HSE06 predicts that a gold interstitial in α-quartz silica (spin magnetic moments of 1 and 0 μB in charge states 0 and -1, respectively, metastable in charge state 0) (remark: one charge is never the lowest (negative U)) has a mass-weighted atomic displacement between the relaxed 0 and -1 charge states of 2.98 amu^½ Å and a maximum ionic displacement between the 0 and -1 charge states of 0.24 Å.
DD-r2SCAN predicts that hafnium at the aluminum position in sapphire (aluminum oxide) (spin-polarized, total moment 0 μB at charge state -1 and 1 μB at charge state -2) has a mass-weighted atomic displacement between the relaxed -1 and -2 charge states of 2.37 amu^½ Å and a maximum ionic displacement between the -1 and -2 charge states of 0.21 Å.